DFT results

formula & space group & case & theory & remark & largest spin moment on one atom [μB] & experimental value \\
\hline
CuZrTeO6 & P42nm & - & DFT (PBEsol) & - & 0.627 & - \\
TiBiAl₂O₆ & R3 & - & PW91 & - & 0.745 & - \\
K₄CoGe₂O₇ & P-1 & - & PBE+U & - & 2.670 & - \\
Bi2FeAlO6 & R3 & +6.75% shear strain between [1-100] and [0001] & HSE06 hybrid DFT & - & 4.186 & - \\
VSe & Cmcm & - & DFT (PBE) & - & 2.758 & - \\
CoO & R3m & ε_biax = -3% in the (0001) plane & DFT (PBEsol) & doubtful: the cells may differ in a second way, such as a distortion that only some of them made, so their differences needn't come from the stated change & 1.970 & unstrained CoO (NaCl type, Fm-3m): ordered moment 3.8 μB (for Co, extrapolated to 0 K) \\
BaCrB₃O₇ & Cmme & - & r2SCAN meta-GGA & - & 2.890 & - \\
RbFeF₄ & P4/mmm & ε_biax = +3% in the (001) plane & SCAN & - & 4.202 & - \\
Ni₃As₄O₁₄ & P-1 & - & PBE+U & - & 1.760 & - \\
cubic perovskite KNiF₃ & Pm-3m & ε_biax = +1.5% in the (001) plane & DFT (PBEsol) & not the ground state & 1.725 & unstrained KNiF3 (cubic, Pm-3m): ordered moment 2.2 μB (for Ni, 4.2 K) \\
YCo₃B₄O₁₂ & R32 & - & r2SCAN meta-GGA & - & 0.000 & - \\
AgNiCrO4 & P21/m & - & PBE+U & - & 1.790 & - \\